formula	space group	case	experiment	functional	remark	result
Au5Sn	R32	-	formation enthalpy = -34.8 kJ/mol (ζ′, hcp)	DFT (PBEsol)	-	enthalpy of formation -0.06 eV/atom
Zr2Ti2GeSi	P4mm	-	-	MGGAC	-	N(E) within ~0.4 eV of E_F 0.741 states/eV per atom
MoPd3	I4/mmm	-	-	mBEEF	-	N(E) within ~0.4 eV of E_F 0.732 states/eV per atom
Al2CuHf	P4/mmm	neutral vacant Hf site (Va_Hf), 32-atom cell, from the pure elements	-	SG4	doubtful: it includes the strain energy of another functional's geometry	defect formation enthalpy ΔH_f 2.69 eV
WSTe	-	two-dimensional crystal	-	DFT (LDA)	-	ionisation energy 5.25 eV
Y5PtAu4	P4/mmm	(110) surface, 7.5 Å film	-	hybrid DFT (HSE06)	-	work function Φ 3.23 eV
MgTiPtPd	F-43m	neutral Pt vacancy, 32-atom cell	-	hybrid DFT (HSE06)	-	N(E) within ~0.4 eV of E_F 0.517 states/eV per atom
ordered In0.25Al0.75P0.25As0.75	R3m	(11-20) surface plane, 10.1 Å film	-	DFT (LDA)	-	CBM depth below vacuum 4.63 eV
Ir	R-3m	(10-11) surface plane, 11.7 Å film	-	DFT (r2SCAN)	-	surface energy σ 2.63 J/m^2
TlCuHfS3	Cmcm	Br substituting for S (3-fold site), 1 in 18	-	HSEsol	doubtful	calculated largest gap near E_F 1.308 eV; total magnetization of the cell 0.999 μB; highest spin moment of any atom 0.142 μB
Zn4CdMgO6	C2/m	(100) surface plane, 13.0 Å film	-	DFT (PBEsol)	-	surface energy σ 0.94 J/m^2
AlZnZr2	I4/mmm	-	-	DFT (PBEsol)	-	N(E) within ~0.2 eV of E_F 0.744 states/eV per atom; mean carrier speed at the Fermi energy 4.106 10⁵ m/s; Hill shear modulus 44.83 GPa; VRH-averaged elastic modulus E 118.4 GPa; second-order elastic constant C11 160.8 GPa; second-order elastic constant C12 72.05 GPa